SiH<sub>2</sub>Cl<sub>2</sub>/a-Al<sub>2</sub>O<sub>3</sub>, clean amorphous surface (coverage 0.90 per nm², intact) was studied in HSE06-D3//r2SCAN+rVV10 (remark: not checked against measurements; one small patch, and a learned potential made the glass; at best metastable, as a reacted form is lower in r2SCAN+rVV10), where its E<sub>ad</sub> (negative values indicate attraction to the surface) equals -0.73 eV. Within r2SCAN+rVV10, the RuCp2 + clean TiC(100) adsorption system (coverage 0.82 per nm², intact) (remark: this method missed its lab check) is found to have an E<sub>ad</sub> (negative values indicate attraction to the surface) of -0.66 eV. Within ωB97M-V//r2SCAN+rVV10, pyridine adsorbed on Si(100)-(2×1), with one Br on each dimer atom (coverage 0.85 per nm², intact) (remark: not checked against measurements) is found to have an E<sub>ad</sub> (negative values indicate attraction to the surface) of -0.39 eV. AlCl3 on Al/Rh-terminated RhAl(110) at an initial Al adatom coverage of 15.8 × 10¹⁴ cm⁻² (1.01 nm² cell) was studied in optB88-vdW//rev-vdW-DF2 (remark: the same calculation in rev-vdW-DF2 missed its lab check on clean surfaces; the surface itself rearranges), where its adsorption energy, with more negative values meaning stronger binding equals -2.11 eV. Within rev-vdW-DF2, HCHO adsorbed on Mo(110) precovered with 4.5 N(CH3)2 per nm² (1.12 nm² cell) (remark: this method missed its lab check on clean surfaces; the layer rearranges into a higher form than its reference, and a lower one may exist) is found to have an adsorption energy, with more negative values meaning stronger binding of -1.88 eV and a change in E<sub>ads</sub> with respect to the pristine surface (positive = less strongly bound) of 0.51 eV. Within r2SCAN+rVV10, CHF3 adsorbed on bare wurtzite ZnO(10-10) (coverage 0.75 per nm², intact) (remark: not checked against measurements) is found to have an E<sub>ad</sub> (negative values indicate attraction to the surface) of -0.62 eV. Within r2SCAN+rVV10, InMe3 adsorbed on fluorinated bixbyite Y2O3(111), with 9.3 F per nm² (coverage 0.52 per nm², intact) (remark: not checked against measurements; one of several forms of this termination) is found to have an E<sub>ad</sub> (negative values indicate attraction to the surface) of -1.41 eV. Cl-precovered (8.2 nm⁻²), Al-terminated θ-CuAl<sub>2</sub>(001) with adsorbed AlI<sub>3</sub> (1.46 nm² cell) was studied in rev-vdW-DF2 (remark: this method missed its lab check on clean surfaces; the surface itself rearranges; the layer rearranges into a higher form than its reference, and a lower one may exist), where its adsorption energy, with more negative values meaning stronger binding equals -1.03 eV. SiH3Cl adsorbed on Ru/Si-terminated CsCl-type RuSi(110) precovered with 13.4 O per nm² (0.97 nm² cell) was studied in RPBE//rev-vdW-DF2 (remark: the same calculation in rev-vdW-DF2 missed its lab check on clean surfaces; the surface itself rearranges; the layer rearranges into a lower form than its reference; it may split as it lands; the layer has a lower arrangement that the search missed; may include a further rebuilding of the surface), where its adsorption energy, with more negative values meaning stronger binding equals 0.16 eV. NH<sub>3</sub> adsorbed on Rh(211) already carrying 5.6 Cl adatoms per square nanometre (1.07 nm² cell) was studied in r2SCAN+rVV10//rev-vdW-DF2 (remark: the same calculation in rev-vdW-DF2 missed its lab check on clean surfaces; the slab's lower magnetic state isn't used), where its adsorption energy, with more negative values meaning stronger binding equals -1.60 eV and its change in E<sub>ads</sub> with respect to the pristine surface (positive = less strongly bound) equals -0.28 eV. hexafluorobutadiene adsorbed on hydroxylated monoclinic HfO2(001), with 7.6 bridging OH per nm² (coverage 0.95 per nm², intact) was studied in ωB97M-V//r2SCAN+rVV10 (remark: not checked against measurements; at best metastable, as a reacted form is lower in r2SCAN+rVV10), where its E<sub>ad</sub> (negative values indicate attraction to the surface) equals -0.85 eV. Within r2SCAN+rVV10//rev-vdW-DF2, an atomic I adsorbate on the Si termination of NbSi<sub>2</sub>(10-12) after preadsorption of Nb to an areal density of 16.9 atoms/nm² (1.53 nm² cell) (remark: the same calculation in rev-vdW-DF2 missed its lab check on clean surfaces; the surface itself rearranges; the layer rearranges into a lower form than its reference; the layer is metastable) is found to have an adsorption energy, with more negative values meaning stronger binding of -4.49 eV and a change in E<sub>ads</sub> with respect to the pristine surface (positive = less strongly bound) of -1.61 eV. F* on O-precovered, Si-terminated tetragonal WSi<sub>2</sub>(112) (12.1 O/nm²) (1.24 nm² cell) was studied in rev-vdW-DF2 (remark: this method missed its lab check on clean surfaces; the surface itself rearranges; the layer rearranges into a higher form than its reference, and a lower one may exist; may include a further rebuilding of the surface), where its adsorption energy, with more negative values meaning stronger binding equals -5.58 eV and its change in E<sub>ads</sub> with respect to the pristine surface (positive = less strongly bound) equals 0.08 eV. aniline adsorbed on Ge(110), with one H on each top Ge atom (coverage 0.74 per nm², intact) was studied in RPBE-D3//r2SCAN+rVV10 (remark: not checked against measurements), where its E<sub>ad</sub> (negative values indicate attraction to the surface) equals -0.48 eV. CH3OH adsorbed on Ir(111) precovered with 1.9 hfac per nm² (1.61 nm² cell, hfac: hexafluoroacetylacetonate) was studied in rev-vdW-DF2 (remark: this method missed its lab check on clean surfaces), where its adsorption energy, with more negative values meaning stronger binding equals -0.92 eV. Within r2SCAN+rVV10, SiH<sub>2</sub>Cl<sub>2</sub> on an otherwise clean Ru(10-10) surface (coverage 1.09 per nm², intact) (remark: this method missed its lab check; at best metastable, as a reacted form is lower in r2SCAN+rVV10) is found to have an E<sub>ad</sub> (negative values indicate attraction to the surface) of -1.11 eV. atomic I adsorbed on Si-terminated MnP-type RhSi(011) (axes b < a < c) precovered with 8.8 Cl per nm² (1.58 nm² cell) was studied in RPBE//rev-vdW-DF2 (remark: the same calculation in rev-vdW-DF2 missed its lab check on clean surfaces), where its adsorption energy, with more negative values meaning stronger binding equals -0.99 eV and its change in E<sub>ads</sub> with respect to the pristine surface (positive = less strongly bound) equals 0.92 eV. Within HSE06-D3//r2SCAN+rVV10, WCl<sub>5</sub> adsorbate on a fluorinated anatase TiO<sub>2</sub>(101) slab with 5.2 nm⁻² terminal F and 5.2 nm⁻² bridging F (coverage 0.86 per nm², intact) (remark: not checked against measurements; the program warned about an electronic state; the gap nearly closes, so it's sensitive to the cell and method) is found to have an E<sub>ad</sub> (negative values indicate attraction to the surface) of -0.75 eV. Within r2SCAN+rVV10, ZnEt2 adsorbed on bare diamond(100), with symmetric dimers (2×1) (coverage 0.99 per nm², intact) (remark: this method missed its lab check; a lower magnetic state wasn't used; at best metastable, as a reacted form is lower in r2SCAN+rVV10) is found to have an E<sub>ad</sub> (negative values indicate attraction to the surface) of -1.32 eV. the AlI<sub>3</sub> adsorbate on a NiAl(110) slab with Al/Ni termination and 3.7 preadsorbed C5H5 per nm² (1.64 nm² cell) was studied in optB88-vdW//rev-vdW-DF2 (remark: the same calculation in rev-vdW-DF2 missed its lab check on clean surfaces; an adsorbed state may be short-lived; it may split as it lands), where its adsorption energy, with more negative values meaning stronger binding equals -1.70 eV. Within rev-vdW-DF2//r2SCAN+rVV10, SiH<sub>3</sub>(NiPr<sub>2</sub>) on unpassivated GaAs(110) (coverage 0.74 per nm², intact) (remark: the same calculation in r2SCAN+rVV10 missed its lab check) is found to have an E<sub>ad</sub> (negative values indicate attraction to the surface) of -0.71 eV. Within rev-vdW-DF2//r2SCAN+rVV10, adsorbed BCl<sub>3</sub> on a GaN(0001) surface with H on 75% of the top Ga atoms (coverage 0.95 per nm², intact) (remark: not checked against measurements; the slab has an unscreened polarization field; a bond of the surface opens) is found to have an E<sub>ad</sub> (negative values indicate attraction to the surface) of -1.56 eV. Within rev-vdW-DF2, CH<sub>3</sub>CH<sub>2</sub>CH<sub>2</sub>N(CH<sub>3</sub>)CH<sub>3</sub> on the Al-terminated (10-11) surface of Ni<sub>2</sub>Al<sub>3</sub> (remark: this method missed its lab check) is found to have an adsorption energy, with more negative values meaning stronger binding of -1.14 eV and a formation energy referenced to gas-phase CH<sub>4</sub>, NH<sub>3</sub> and H<sub>2</sub> of 2.70 eV. CoCp2 adsorbed on fluorinated rutile SnO2(110), with 4.7 terminal F and 4.7 bridging F per nm² (coverage 0.78 per nm², intact) was studied in r2SCAN+rVV10 (remark: not checked against measurements; a self-trapped state could be lower; the gap nearly closes, so it's sensitive to the cell and method; depends on the slab's thickness), where its E<sub>ad</sub> (negative values indicate attraction to the surface) equals -3.19 eV.